Simulation summary

crystal & space group & case & functional & remark & isotropic ¹³⁹La hyperfine coupling a [MHz] & axial ¹³⁹La hyperfine coupling b (A∥ = a + 2b) [MHz] \\
\hline
hexagonal La2O3 & P-3m1 & Cr on La's site, charge 0, spin 3/2, about Cs symmetry, nucleus: La with 7 O at 2.37 to 2.78 Å, 3.9 Å from the atom with the most spin, mean of 2 alike & PBEsol on HSE06 geometries & hardly checked against measurements for such a metal; the isotropic part lacks core polarization & -1.51 & -0.32 \\